Calculated properties

Hg$_3$Sn (C2/m) by PET-OMAD-S (machine-learned potential) => E$_f$ 0.0 eV atom⁻¹
Ge$_4$SSe$_2$Te (Pm) by GLLB-SC => calculated band-gap energy 1.1 eV
AlN$_3$ScY (Imm2), keeping the YScGaN$_3$ lattice by PBEsol0 => calculated band-gap energy 2.3 eV
O$_6$ReW, two-dimensional crystal by DFT-PBE (remark: doubtful) => work function 6.8 eV